DFT results

| Crystal | Space group | System | Functional | Remark | Result |
|---|---|---|---|---|---|
| additional Cl atom in a-TiN | - | averaged over cells, 50% occupancy of the most stable site in equilibrium with ideal Cl<sub>2</sub> gas | DFT-r2SCAN | not checked against measurements; the glass itself settled at a site, which makes this unsure; a most stable site has a host atom moved to another place, and a lower one may have been missed; a site's energy may be too low, if the glass itself settled; a learned potential made the glass | log10 of the gas pressure in bar at 25 °C -54.7; log10 of the gas pressure in bar at 100 °C -41.8; log10 of the gas pressure in bar at 400 °C -19.2 |
| amorphous Ga-Zn oxide (Ga:Zn = 1:2) | - | H atom (neighbours Zn at 1.63 Å (which has 3 O), Zn at 1.73 Å (4 O), Zn at 1.97 Å (4 O); nearest O at 2.47 and 2.49 Å) at interstitial H (charge -1; as H on metal; nearest metals Zn at 1.6 Å, Zn at 1.7 Å, Zn at 2.0 Å, Zn at 2.7 Å and Zn at 3.4 Å) | LAK on r²SCAN geometries | such values missed their lab check, which had only other elements; a learned potential made the glass; usually not the lowest form at this charge | ²H QCC (C_Q) 0.043 MHz; η (EFG) 0.84 |
| amorphous ZrO2 on amorphous Al2O3 | - | Al atom (bonded to 3 O at 1.86 to 1.90 Å and 1 Zr at 3.03 Å; 1.7 Å from the defect's centre; 1.7 Å into the amorphous Al2O3 from the interface) at an O vacancy (charge -1; spin moment 1 μB; 0.1 Å into the amorphous Al2O3 from the interface) in a stack | PBEsol ΔSCF on HSE06 geometries | atoms' shifts narrowly missed their lab check; one small model of the interface; the frozen core made Al's shifts 12% off in test molecules | initial-state (IS) core-level shift ΔE<sub>IS</sub> of Al 2p, with the mean binding energy inside the defect-free amorphous Al<sub>2</sub>O<sub>3</sub> taken as zero -0.36 eV; final-state contribution to the Al 2p core-level shift relative to the mean line inside defect-free amorphous Al<sub>2</sub>O<sub>3</sub> -0.97 eV |
| decomposition of surface-bound HCOOH to surface-bound CHOH and O on Mo(321) with 6.3 coadsorbed Br atoms per nm² | - | surface cell area 1.11 nm² | RPBE//rev-vdW-DF2 | the reactant is unbound in this method, so this means little | activation energy (E<sub>a</sub>) relative to the adsorbed reactant state 0.38 eV |
| shorted capacitor of wurtzite Al0.67Sc0.33N (0001) on Pt(111) and under W-ended WN(0001) | - | 8 cation planes thick, ordered alloy with zigzag chains of the rarer cation, fcc Pt and NiAs-type WN strained to fit the film, abrupt single-domain model, polarized away from the top interface, at the interface that the polarization points toward | r²SCAN+rVV10 | not checked against measurements | 2D density of Al(film)···Pt(electrode) close contacts 10.9 per nm²; min. contact length (film Al to electrode Pt) 2.51 Å; mean separation of film Al and electrode Pt atoms in contact across the interface 2.71 Å; 2D density of Sc(film)···Pt(electrode) close contacts 14.5 per nm²; min. contact length (film Sc to electrode Pt) 2.68 Å; mean separation of film Sc and electrode Pt atoms in contact across the interface 3.11 Å |
| bilayer of α-In2Se3-type Al2Te3 (fourfold side up) on α-In2Se3-type Al2Te3 (fourfold side down) in AbBcA CaBbC stacking | - | stacking written from the bottom layer up, anion sites capitalized | rev-vdW-DF2 | not checked against measurements | interlayer shear frequency ω<sub>S</sub> in the rigid-layer model 10.9 cm^-1; out-of-plane rigid-layer mode frequency 21.1 cm^-1 |
| the Σ7 (0001) twist grain boundary in hcp Hf | - | - | DFT-r2SCAN | may include another fault beside the boundary | minimum Hf–Hf separation 2.89 Å |
| SiH<sub>3</sub>Cl* → SiH<sub>3</sub>* + Cl* on the Si-terminated TaSi<sub>2</sub>(10-12) surface with 7.9 CH<sub>3</sub>O/nm² preadsorbed | - | surface cell area 1.53 nm² | optB88-vdW//rev-vdW-DF2 | the same calculation in rev-vdW-DF2 missed its lab check on clean surfaces' barriers; the surface itself rearranges; an adsorbed state may be short-lived; it may split as it lands; the layer has a lower arrangement that the search missed; the search may have missed a lower arrangement of the layer; may include a further rebuilding of the surface; no saddle, and the path may rise further | peak energy of the proposed reaction pathway with respect to the adsorbed reactant 0.35 eV |
| hafnon (HfSiO<sub>4</sub>) | - | La<sub>Hf</sub>-Ti<sub>Hf</sub> associate, ground-state structure at each charge state q | DFT-HSE06 | not checked against measurements | V<sub>rel</sub> (q = +1, E<sub>F</sub> = VBM) 12.4 Å³; Ω<sub>rel</sub> for q = +1 with E<sub>F</sub> at the conduction-band minimum 16.3 Å³ |
| amorphous HfO<sub>2</sub> initially with 6.7 OH per nm², after 3.3 per nm² of the OH were replaced with Cl | - | recoil ejection of Hf from the surface, kick along the outward normal to the Hf atom, which has 5 Hf-O and 2 Hf-Cl bonds to the surface and lies 3.39 Å below the highest atom, 1.19 nm² cell at 0 K, one trajectory after a recoil of 15.57 eV, the departing fragment being the kicked atoms with any ligands that hung on them, less any that have broken away | r²SCAN molecular dynamics | may be off, as the trajectory didn't conserve energy well; a learned potential made the glass | spin moment integrated in the departing fragment's atomic spheres at 166.49 fs 0.00 μ_B; spin moment integrated in the departing fragment's atomic spheres at 210.94 fs 0.00 μ_B; spin moment integrated in the departing fragment's atomic spheres at 257.84 fs 0.00 μ_B; spin moment integrated in the departing fragment's atomic spheres at 309.67 fs 0.00 μ_B; spin moment integrated in the departing fragment's atomic spheres at 404.06 fs 0.00 μ_B; spin moment integrated in the departing fragment's atomic spheres at 458.55 fs 0.00 μ_B |
| gas-phase ligand exchange between YCl<sub>3</sub> and Al(N(CH<sub>3</sub>)<sub>2</sub>)3 to form Y(N(CH<sub>3</sub>)<sub>2</sub>)Cl<sub>2</sub> and Al(N(CH<sub>3</sub>)<sub>2</sub>)2Cl | - | - | collision-limit rate theory on PBE0-D3(BJ)//ωB97X-D3(BJ) | not checked against measurements; no saddle was found, and the real rate may be far lower; the pair may be trapped as a complex | decadic logarithm of an upper limit on the reaction rate constant in cm³ per molecule per second at 100 °C in the high-pressure limit -11.3; decadic logarithm of an upper limit on the reaction rate constant in cm³ per molecule per second at 200 °C in the high-pressure limit -10.7; decadic logarithm of an upper limit on the reaction rate constant in cm³ per molecule per second at 300 °C in the high-pressure limit -10.3; decadic logarithm of an upper limit on the reaction rate constant in cm³ per molecule per second at 400 °C in the high-pressure limit -10.0 |
| bare wurtzite ZnO(10-10) | - | reaction ZrCl4 → ZrCl3* + Cl* (dissociative adsorption), 1.34 nm² cell | transition-state theory on RPBE//r²SCAN+rVV10 | r2SCAN+rVV10 missed its lab check on barriers | base-10 log of the elementary-step rate constant, in s⁻¹, from the adsorbed initial state at 100 °C 9.3; base-10 log of the elementary-step rate constant, in s⁻¹, from the adsorbed initial state at 200 °C 10.1; base-10 log of the elementary-step rate constant, in s⁻¹, from the adsorbed initial state at 300 °C 10.6; base-10 log of the elementary-step rate constant, in s⁻¹, from the adsorbed initial state at 400 °C 10.9 |
| oxidation of the In–Sb bond in the InSb cluster model InCl<sub>2</sub>(H<sub>2</sub>O)-SbH<sub>2</sub> by H<sub>2</sub>O<sub>2</sub> in aqueous solution | - | 3 further explicit waters, etchant at 1 mol/L, a second alternative to the lowest path found, multistep oxidation | ωB97M-V/C-PCM//B3LYP-D4 | this method missed its lab check; rough, as a constrained structure stands in for a saddle; a closed shell was kept, though an open one is lower; probably too high, as this functional overestimates saddles with a long O-O bond; the metal has fewer neighbors than in many solids, so may react far more easily than its film; the metal may hold too few waters; ωB97M-V's barriers on metals are below measured ones | Δ‡G at 25 °C (greatest increase from the reactants or any preceding local minimum) 113.6 kJ/mol |
| amorphous In-Ga-O with In:Ga = 1:2 | - | O atom (of a hydroxyl; neighbours Ga at 2.00 Å (which has 5 O), Ga at 2.14 Å (6 O), In at 2.32 Å (5 O); H at 0.987 Å; 0.99 Å from the defect) at interstitial H (charge -1; as a hydroxyl; nearest metals Ga at 2.5 Å, Ga at 2.5 Å, Ga at 2.5 Å, Ga at 2.6 Å and In at 2.8 Å) | DFT-r2SCAN | not checked against measurements; a learned potential made the glass; metals trap two of the electrons, and in HSE06 such forms are almost never as stable as charge +1; includes a lasting rearrangement of the glass; without the cell's charged background, about 0.2 eV higher per unit of positive charge; with the core hole its sign may differ | O 1s BE shift (initial state only) vs. mean O BE of the defect-free film 0.18 eV; initial-state chemical shift of the O 1s XPS binding energy from the same atom's defect-free value 0.13 eV |
| WC | P-6m2 | free-standing 1.54 nm diameter [2-1-10] nanowire, 52 atoms per repeat, as W26C26 | RPBE on rescaled r²SCAN geometries | functionals differ widely on its moments; its moments gain little, and may vanish with more k-points; another spin state competes | minimum atomic magnetic moment m<sub>min</sub> (negative when opposite to the largest moment) -0.02 μ_B; sum of local magnetic moments per 52-atom cell 0.17 μ_B |
| water-phase oxidation of Ge-H in the SiGe model cluster GeH<sub>2</sub>(SiH<sub>3</sub>)-H by H<sub>2</sub>O<sub>2</sub> with HCl | - | 1 mol dm⁻³ preassociated etchant, 3 further water molecules treated explicitly, oxidation in one elementary step | ωB97M-V/C-PCM//B3LYP-D4 | this method missed its lab check; B3LYP-D4 and ωB97M-V disagree, so the saddle may be misplaced; probably too high, as this functional overestimates saddles with a long O-O bond; ωB97M-V's barriers for Ge and SiGe are far above those from measured etch rates | Δ‡G at 25 °C (greatest increase from the reactants or any preceding local minimum) 132.7 kJ/mol; decadic logarithm of the Eyring–Polanyi rate per bond in s⁻¹ at 25 °C with the pre-formed etchant complex at 1 mol dm⁻³ -10.4 |
| CdTe | - | point defect Cl<sub>Te</sub>, best-case growth conditions for incorporation, μ_Cl = -2.14 eV and μ_Te = -1.03 eV with the elemental standard states as zero | r²SCAN+rVV10 with HSE06 band edges + a hydrogenic model with r²SCAN's band mass | not checked against measurements | ΔE<sub>f</sub>(q = 0) with the Fermi energy at the VBM 1.22 eV |
| addition reaction MoO<sub>2</sub>Cl<sub>2</sub> + HBr → MoO(OH)BrCl<sub>2</sub> in the gas phase | - | - | ωB97X-D3(BJ) | - | reaction entropy ΔS<sub>r</sub> (298 K, 1 bar) -133.5 J/(mol K); zero-point energy correction to the reaction enthalpy 13.2 kJ/mol |
| aniline adsorbed on bare monoclinic ZrO2(001) | - | associative (non-dissociative) adsorption at 0.93 nm⁻² | r²SCAN+rVV10 | the surface is metastable, as it has a lower form | closest bonding distance of adsorbate N to surface Zr 2.42 Å; smallest H-acceptor separation among adsorbate-donated N-H···O hydrogen bonds 2.16 Å; largest C-N bond length change upon adsorption 0.047 Å; largest N-H bond length change upon adsorption 0.016 Å |
| Pr-substituted polar orthorhombic Hf<sub>0.5</sub>Zr<sub>0.5</sub>O<sub>2</sub> with Pr on 6.25% of cation sites and 1.56% of the O sites vacant to compensate it | - | no applied stress, one SQS realization with cell contents Hf<sub>15</sub>Zr<sub>15</sub>Pr<sub>2</sub>O<sub>63</sub> | DFT-PBEsol | not checked against measurements | unit-cell parameter a 5.268 Å; unit-cell parameter b 5.058 Å; unit-cell dimension along the c axis 5.095 Å |
| 4H-SiC | P6<sub>3</sub>mc, no. 186 | O<sub>C</sub>-Ti<sub>Si</sub> associate, 4H polytype, charge +1, spin 1/2, on the hexagonal site of C and the quasi-cubic site of Si, about Cs symmetry, nucleus: Si with 4 C at 1.86 to 1.91 Å, 3.24 Å from the atom with the most spin | DFT-HSE06 | - | N↑ − N↓ in the atom's Voronoi cell 0.012 electrons; net s-electron spin within the atom's projector augmented-wave sphere 0.004 electrons; p-projected spin magnetization within the atom's PAW sphere 0.004 electrons; d-projected spin magnetization within the atom's PAW sphere 0.001 electrons |
| β-Si3N4(0001) with 6.0 NH2 and 6.0 NH per nm² | - | band of the antisymmetric N-C stretch of CH3 bonded to N (2 modes per cell) at the reacting site before the step N-Hf(NH2)(NMe2)2* + NH3 → N-Hf(NH2)2(NMe2)* + HNMe2 (earlier: Hf(NMe2)4 binds at N-H and loses NMe2 as HNMe2, then NH3 replaces the grafted group's NMe2 with NH2, releasing HNMe2), 1.5 nm² cell | DFT-PBEsol | - | mean bond length ⟨r⟩ of the stretching bonds 1.442 Å |
| the aqueous cleavage of the Si-N bond of Si(CH3)3-NHSiH3 (a cluster model of SiCN) by two HF | - | 3 further explicit waters, etchant at 1 mol/L, its parts already together, associative path | LC-ωPBE-D3(BJ)/SMD//B3LYP-D4 | this method missed its lab check; in ωB97M-V/SMD it lies below a neighboring minimum, so is no barrier from that side | free energy of the second transition state (Si–N bond breaking) relative to the isolated reactants at 25 °C 18.1 kJ/mol |
| reaction Al(dmap)Cl* → AlCl* + dmap* on Al-terminated NiAl(100) | - | dmap: 1-dimethylamino-2-propoxide | r²SCAN+rVV10//rev-vdW-DF2 | the same calculation in rev-vdW-DF2 missed its lab check; DFT didn't follow the whole path | activation energy (E<sub>a</sub>) relative to the adsorbed reactant state 0.93 eV |